| Crystal | Symmetry | Case | Functional | Remark | Result |
|---|---|---|---|---|---|
| AuIn2Sn2Sb | R-3m | (11-20) surface, 10.7 Å film | r2SCAN | - | calculated band gap 0.00 eV |
| LaSF | P-6m2 | (11-20) surface, 12.3 Å film | vdW-DF-cx | - | ionization energy 5.25 eV |
| rhombohedral Ni₂Se₃(0001) surface | R-3c | 13.0 Å film | PBEsol | - | mean distance to the nearest neighbour 2.369 Å; distance between the film's outermost nuclei 10.13 Å; shortest distance between two atoms 2.357 Å |
| hexagonal Al₃CuCoRhHf₃ | P-6 | neutral Rh-on-Al antisite, 27-atom cell, from the pure elements | r²SCAN+SOC | doubtful: it includes the strain energy of another functional's geometry | defect formation energy 0.15 eV |